Q: What does DFT-LDA give for polar orthorhombic (Pca21) ZrO2 with Cd on 3.12% of the cation sites and compensating vacancies on 1.56% of the O sites (stress-free, one quasi-random Zr31CdO63 cell, single domain, axis 1 the long one and 3 along the polarization as counted from fluorite) (remark: not checked against measurements)?
A: The elastic stiffness C44 is 80 GPa, the elastic stiffness C55 is 85 GPa and the elastic stiffness C66 is 118 GPa.

Task: estimate the r2SCAN-D4//ωB97X-D3(BJ) result for the gas-phase electron-impact dissociative ionization ReOF5 + e⁻ → O⁺ + ReF5 + 2e⁻ (remark: not checked against measurements).
Answer: thermochemical threshold at 0 K 19.28 eV

Q: What does B2GP-PLYP-D3(BJ)//ωB97X-D3(BJ) give for the splitting of a free MoO2I molecule into neutral MoO2 and I fragments (remark: not checked against measurements)?
A: The bond dissociation energy at 0 K is 3.39 eV.

Task: estimate the r2SCAN+rVV10 result for the band of the antisymmetric Mo-O stretch of O bonded to Mo (mixed with the twist of NH2 bonded to Al and Mo; one mode per cell) at the reacting site after the step N-H* + MoO2Cl2 → N-MoO2Cl* + HCl on AlN(10-10), with one NH2 on each top Al and one H on each top N (0.9 nm² cell) (remark: the product may have lower forms).
Answer: mean bond length ⟨r⟩ of the stretching bonds 1.726 Å, Cartesian spring constant between the bonded atoms along the internuclear axis 40.5 eV/Å² and portion of the band attributable to the stated motion 41 %

Task: estimate the hybrid DFT (HSE06) result for the H interstitial near the Al2O3/4H-SiC(0001) interface (2.5 Å into the 4H-SiC from interface 1, the Si face, (0001), of 4H-SiC against Al2O3, bonded to 1 C + 1 Si at charge +1, bonded to 3 Si at charge -1) (remark: one site in one model; its depth differs with its charge; this method missed its lab check).
Answer: E(+1/-1) − EV in terms of the 4H-SiC valence band edge 2.03 eV, (+1/-1) level below EC of 4H-SiC 1.11 eV, Fermi level above the amorphous Al2O3 VBM at which charge states +1 and -1 have equal formation energy 3.59 eV and CTL (+1/-1) depth below the a-Al2O3 CBM 1.85 eV

Task: estimate the r2SCAN-D4//ωB97X-D3(BJ) result for the gas-phase ion-pair formation e⁻ + AlMe2(acac) → AlMe(acac)⁺ + CH3⁻ + e⁻ (acac: acetylacetonato) (remark: not checked against measurements).
Answer: thermochemical threshold at 0 K 8.61 eV

Task: estimate the PBE0-D3(BJ) on r2SCAN+rVV10 geometries result for one H2 molecule in a-SiC:H with 42 at.% H (modeled as Si40C44H60) (lowest-energy site in one cell, centered 2.74 Å from the nearest atom of the pristine glass, shortest H–H contact 2.60 Å) (remark: not checked against measurements; the glass is a bond-switching model).
Answer: dissolution energy (referenced to the free gas, negative if favorable) -0.16 eV

Task: estimate the hybrid DFT (HSE06) result for Ta in an interstitial position (Ta_i) in alpha-diarsenic triselenide (remark: a lower state may be missing; spin-orbit coupling matters here, and is left out; less sure for a partly filled d or f shell; a charge may not be stable; this method missed its lab check).
Answer: E(+4/+1) - E_VBM 0.30 eV and E_CBM - E(+4/+1) 1.76 eV